Simulation summary

r2SCAN+rVV10 run on α-cristobalite SiO2(101) surface with 4.9 single silanol groups per nm², band of the C-C stretch of CH3 bonded to C (mixed with the skeletal bend at C bonded to three C and Hf; 2 modes per cell) at the reacting site after the step O-H* + Hf(MeCp)2Me(OMe) → O-Hf(MeCp)2Me* + MeOH, cell area 1.6 nm² (remark: the product may have lower forms) finished: mean length of the stretching bonds = 1.496 Å, Cartesian force constant between the bond's two atoms (along the bond) = 21.7 eV/Å², share of the named motion in the band = 41 %